Computed values

With r2SCAN, we obtain for KAg3Se2 in C2/m an energy above hull of 0.0 meV/atom, a cohesive energy of 2.93 eV/atom and a density of 5.96 g/cm³.